First-principles data

CuI + CH4 → CuH(CH3)I (gas phase, oxidative addition)
functional: r2SCAN-D4//ωB97X-D3(BJ)
remark: the same calculation in ωB97M-V missed its lab check on activation energies
298 K activation enthalpy for the triplet channel measured from the separated-reactant asymptote: 276.2 kJ/mol

the gas-phase addition Mo((CH3)3CN)2(N(CH3)2)2 + SiH4 → Mo((CH3)3CNH)((CH3)3CN)(N(CH3)2)2(SiH3)
functional: PW6B95-D3(BJ)//ωB97X-D3(BJ)
remark: not checked against measurements
activation enthalpy at 298 K relative to the separated reactants on the singlet surface: 161.1 kJ/mol

gas-phase silylation Hf(N(CH3)2)3Cp + SiH4 → Hf(N(CH3)2)3(SiH3) + CpH
functional: PW6B95-D3(BJ)//ωB97X-D3(BJ)
remark: not checked against measurements
activation enthalpy at 298 K relative to the separated reactants on the singlet surface: 228.4 kJ/mol

gas-phase oxidative addition Rh(C2H4)Cp + SiHCl3 → RhH(SiCl3)(C2H4)Cp
functional: r2SCAN-D4//ωB97X-D3(BJ)
remark: the same calculation in ωB97M-V missed its lab check on activation energies
activation enthalpy at 298 K relative to the separated reactants on the singlet surface: -28.3 kJ/mol

gas-phase reaction Ti(CH3O)F3 + CH3OH → Ti(CH3O)2F2 + HF
functional: PBE0-D3(BJ)//ωB97X-D3(BJ)
remark: the same calculation in ωB97M-V missed its lab check on activation energies; the saddle lies below the separated products
activation enthalpy at 298 K relative to the separated reactants on the singlet surface: 16.7 kJ/mol

gas-phase formation of GeBrCl3 and BBr2Cl from GeCl4 and BBr3 via ligand exchange
functional: PBE0-D3(BJ)//ωB97X-D3(BJ)
remark: not checked against measurements
activation enthalpy at 298 K relative to the separated reactants on the singlet surface: 91.1 kJ/mol

the gas-phase abstraction Ta(CH3O)5 + CH3 → Ta(CH3O)4(HCHO) + CH4
functional: PBE0-D3(BJ)//ωB97X-D3(BJ)
remark: the same calculation in ωB97M-V missed its lab check on activation energies
ΔH‡ (298 K, doublet path, vs. separated reactants): 23.3 kJ/mol

gas-phase formation of SnCl3F and SiClF3 from SnCl4 and SiF4 via ligand exchange
functional: ωB97M-V//ωB97X-D3(BJ)
remark: not checked against measurements
activation enthalpy at 298 K relative to the separated reactants on the singlet surface: 120.0 kJ/mol

VOCl3 + SiH3N(CH3)2 → VO(N(CH3)2)Cl2 + SiH3Cl (ligand exchange, gas phase)
functional: ωB97M-V//ωB97X-D3(BJ)
remark: not checked against measurements
activation enthalpy at 298 K relative to the separated reactants on the singlet surface: 17.5 kJ/mol

Pt(CH3)2(CO)2 + CH3OH → PtH(CH3O)(CH3)2(CO)2 (gas phase, oxidative addition)
functional: PBE0-D3(BJ)//ωB97X-D3(BJ)
remark: the same calculation in ωB97M-V missed its lab check on activation energies
activation enthalpy at 298 K relative to the separated reactants on the singlet surface: 269.7 kJ/mol

gas-phase oxygen transfer Rh(hfac)(CO) + N2O → RhO(hfac)(CO) + N2, hfac: hexafluoroacetylacetonate
functional: PW6B95-D3(BJ)//ωB97X-D3(BJ)
remark: the same calculation in ωB97M-V missed its lab check on activation energies; a far lower saddle may exist
298 K activation enthalpy for the triplet channel measured from the separated-reactant asymptote: 116.3 kJ/mol

the gas-phase protolysis NiCp(NO) + HCl → NiCl(NO) + CpH
functional: PBE0-D3(BJ)//ωB97X-D3(BJ)
remark: the same calculation in ωB97M-V missed its lab check on activation energies; spin-contaminated; part of the path wasn't followed, so the barrier may be higher; a lower saddle may exist
activation enthalpy at 298 K relative to the separated reactants on the singlet surface: 61.1 kJ/mol

gas-phase reaction InH2F + H2 → InH3 + HF
functional: PW6B95-D3(BJ)//ωB97X-D3(BJ)
remark: the same calculation in ωB97M-V missed its lab check on activation energies
activation enthalpy at 298 K relative to the separated reactants on the singlet surface: 78.5 kJ/mol

the gas-phase ligand exchange Ni(dmap)2 + SiH(CH3)3 → NiH(dmap) + Si(CH3)3(OCH(CH2N(CH3)2)(CH3)), dmap: 1-dimethylamino-2-propoxide
functional: PW6B95-D3(BJ)//ωB97X-D3(BJ)
remark: not checked against measurements; the saddle lies below the separated products
298 K activation enthalpy for the triplet channel measured from the separated-reactant asymptote: 38.2 kJ/mol

gas-phase reaction SiBr4 + H2O2 → SiBr3OOH + HBr
functional: CCSD(T)//ωB97X-D3(BJ)
remark: the same calculation in ωB97M-V missed its lab check on activation energies; its basis overbinds saddles with such heavy atoms, so the barrier is probably too low
activation enthalpy at 298 K relative to the separated reactants on the singlet surface: 93.8 kJ/mol

gas-phase reaction W(CH3)4(OH)2 + H2O → W(CH3)3(OH)3 + CH4
functional: ωB97M-V//ωB97X-D3(BJ)
remark: this method missed its lab check on activation energies
activation enthalpy at 298 K relative to the separated reactants on the singlet surface: 51.8 kJ/mol